Computed values

CrPt5 [Cm]; PET-OMat-S (machine-learned potential); Debye temperature ΘD from the average sound velocity: 243.2 K
PdPt5NiSn [Pmmm]; SevenNet-0 (machine-learned potential); Debye temperature ΘD from the average sound velocity: 218.5 K
CdHgZn2S3Se [Cm]; HSE06; Debye temperature ΘD from the average sound velocity: 242.0 K
CdSnO3 [R3c]; PBEsol; Debye temperature ΘD from the average sound velocity: 446.8 K
ZrTe2 [C2/m]; PBEsol; Debye temperature ΘD from the average sound velocity: 248.2 K
Rb6TeSF2 [Fm-3m]; PET-MAD-S 1.6+D3(BJ) (machine-learned potential); Debye temperature ΘD from the average sound velocity: 195.7 K
TaNb2W8 [C2/m]; PBEsol; Debye temperature ΘD from the average sound velocity: 361.1 K
BaLaTe2 [R-3m]; PBEsol; Debye temperature ΘD from the average sound velocity: 196.2 K
Pt4Se3S [Pm-3m]; BEEF-vdW; Debye temperature ΘD from the average sound velocity: 205.5 K
Fr5Br2I3 [C2/m]; PBEsol; Debye temperature ΘD from the average sound velocity: 83.62 K
CsRbAu2S4 [P4/m]; r2SCAN; Debye temperature ΘD from the average sound velocity: 172.2 K
Nb3CoC4 [Pm-3m]; PET-OMat-S (machine-learned potential); Debye temperature ΘD from the average sound velocity: 707.3 K